Computed values

r2SCAN gives Ti4WRu3 in I4/mmm an ab-plane electron-phonon resistivity at 300 K of 18.16 micro-ohm cm, a ρph(300 K) along c of 29.08 micro-ohm cm, a λ of 0.554 and a mean free path of electrons at 300 K of 6.195 nm.

r2SCAN gives Ta2W5 in R-3m an ab-plane electron-phonon resistivity at 300 K of 4.572 micro-ohm cm, a ρph(300 K) along c of 5.436 micro-ohm cm, a λ of 0.173 and a mean free path of electrons at 300 K of 24.19 nm.

r2SCAN predicts that MgZr2C in R-3m has an ab-plane electron-phonon resistivity at 300 K of 20.67 micro-ohm cm, a ρph(300 K) along c of 34.07 micro-ohm cm, a λ of 0.202 and a mean free path of electrons at 300 K of 12.03 nm.

PBEsol gives rhombohedral LaCuO₃ in #167 (-1.2% uniaxial strain along [0001]) an ab-plane electron-phonon resistivity at 300 K of 26.36 micro-ohm cm, a ρph(300 K) along c of 24.59 micro-ohm cm, a λ of 0.349 and a mean free path of electrons at 300 K of 7.277 nm.

r2SCAN gives hexagonal HfZrCS in #187 an ab-plane electron-phonon resistivity at 300 K of 12.72 micro-ohm cm, a ρph(300 K) along c of 30.32 micro-ohm cm, a λ of 0.158 and a mean free path of electrons at 300 K of 20.19 nm.

PBEsol gives tetragonal Zr₂Ru₃In in #123 (on the lattice of Ta2Ru3In) an ab-plane electron-phonon resistivity at 300 K of 7.107 micro-ohm cm, a ρph(300 K) along c of 7.088 micro-ohm cm, a λ of 0.161 and a mean free path of electrons at 300 K of 22.97 nm.

r2SCAN gives hexagonal PtAuAg₂ in #187 an ab-plane electron-phonon resistivity at 300 K of 3.363 micro-ohm cm, a ρph(300 K) along c of 4.708 micro-ohm cm, a λ of 0.220 and a mean free path of electrons at 300 K of 31.31 nm.

r2SCAN predicts that hexagonal Hf₃NbC₂N₂ in #187 has an ab-plane electron-phonon resistivity at 300 K of 32.90 micro-ohm cm, a ρph(300 K) along c of 32.21 micro-ohm cm, a λ of 0.392 and a mean free path of electrons at 300 K of 7.001 nm.

r2SCAN predicts that rhombohedral Zr₂WTa₃ in #166 has an ab-plane electron-phonon resistivity at 300 K of 65.19 micro-ohm cm, a ρph(300 K) along c of 59.70 micro-ohm cm, a λ of 0.758 and a mean free path of electrons at 300 K of 1.727 nm.

r2SCAN gives Ti3Mo4 in R3m an ab-plane electron-phonon resistivity at 300 K of 43.17 micro-ohm cm, a ρph(300 K) along c of 44.60 micro-ohm cm, a λ of 0.616 and a mean free path of electrons at 300 K of 2.879 nm.

r2SCAN gives hexagonal MgY₂B₆ in #191 an ab-plane electron-phonon resistivity at 300 K of 56.40 micro-ohm cm, a ρph(300 K) along c of 19.70 micro-ohm cm, a λ of 0.519 and a mean free path of electrons at 300 K of 5.846 nm.

PBEsol gives tetragonal Rh₃In in #139 (on the lattice of Pd3In) an ab-plane electron-phonon resistivity at 300 K of 55.51 micro-ohm cm, a ρph(300 K) along c of 85.23 micro-ohm cm, a λ of 0.352 and a mean free path of electrons at 300 K of 3.896 nm.

PBEsol gives tetragonal ZrCu₆Al in #123 (on the lattice of ZrNi6Al) an ab-plane electron-phonon resistivity at 300 K of 29.01 micro-ohm cm, a ρph(300 K) along c of 73.44 micro-ohm cm, a λ of 0.478 and a mean free path of electrons at 300 K of 3.897 nm.

r2SCAN predicts that tetragonal SrRhSi₃ in #107 has an ab-plane electron-phonon resistivity at 300 K of 31.14 micro-ohm cm, a ρph(300 K) along c of 26.75 micro-ohm cm, a λ of 0.542 and a mean free path of electrons at 300 K of 6.552 nm.

r2SCAN gives SrHf2Pt2 in I4/mmm an ab-plane electron-phonon resistivity at 300 K of 21.35 micro-ohm cm, a ρph(300 K) along c of 31.52 micro-ohm cm, a λ of 0.250 and a mean free path of electrons at 300 K of 9.909 nm.

PBEsol gives hexagonal NiMoP₂ in #194 an ab-plane electron-phonon resistivity at 300 K of 20.69 micro-ohm cm, a ρph(300 K) along c of 20.12 micro-ohm cm, a λ of 0.258 and a mean free path of electrons at 300 K of 10.93 nm.

PBEsol gives Ta4GaInC2 in P-6m2 (on the lattice of Ta4GaAlC2) an ab-plane electron-phonon resistivity at 300 K of 13.18 micro-ohm cm, a ρph(300 K) along c of 56.72 micro-ohm cm, a λ of 0.341 and a mean free path of electrons at 300 K of 8.202 nm.

PBEsol gives CdSnTe2 in R-3m an ab-plane electron-phonon resistivity at 300 K of 73.64 micro-ohm cm, a ρph(300 K) along c of 73.61 micro-ohm cm, a λ of 0.676 and a mean free path of electrons at 300 K of 4.406 nm.

r2SCAN gives tetragonal NbZn₂Ag in #123 (on the lattice of NbAu2Ag) an ab-plane electron-phonon resistivity at 300 K of 18.54 micro-ohm cm, a ρph(300 K) along c of 32.93 micro-ohm cm, a λ of 0.503 and a mean free path of electrons at 300 K of 6.296 nm.

PBEsol gives rhombohedral Ti₃WC₄ in #166 an ab-plane electron-phonon resistivity at 300 K of 31.57 micro-ohm cm, a ρph(300 K) along c of 25.66 micro-ohm cm, a λ of 0.615 and a mean free path of electrons at 300 K of 6.253 nm.

PBEsol predicts that BaPtGe3 in I4mm has an ab-plane electron-phonon resistivity at 300 K of 16.75 micro-ohm cm, a ρph(300 K) along c of 25.13 micro-ohm cm, a λ of 0.357 and a mean free path of electrons at 300 K of 9.983 nm.

PBEsol gives Ca2Zn2SiGe in P-6m2 (remark: doubtful) an ab-plane electron-phonon resistivity at 300 K of 59.55 micro-ohm cm, a ρph(300 K) along c of 171.5 micro-ohm cm, a λ of 0.222 and a mean free path of electrons at 300 K of 16.90 nm.

r2SCAN predicts that TaCuGa2 in P4/mmm has an ab-plane electron-phonon resistivity at 300 K of 8.657 micro-ohm cm, a ρph(300 K) along c of 7.424 micro-ohm cm, a λ of 0.194 and a mean free path of electrons at 300 K of 20.49 nm.

r2SCAN predicts that CaLu2Ru in P4/mmm (on the lattice of CaY2Ru) has an ab-plane electron-phonon resistivity at 300 K of 12.46 micro-ohm cm, a ρph(300 K) along c of 7.218 micro-ohm cm, a λ of 0.110 and a mean free path of electrons at 300 K of 22.50 nm.